We ran HSE06 on r²SCAN geometries on an O atom (bonded to 2 In, 1 Ga and 1 Zn at 1.89 to 2.28 Å) in a-InGaZnO4 (cooling rate 270 K/ps) (defect-free, quenched sample 5) (remark: such values missed their lab check; a learned potential made the glass) and found that its ¹⁷O quadrupole coupling constant (C_Q) is -1.60 MHz.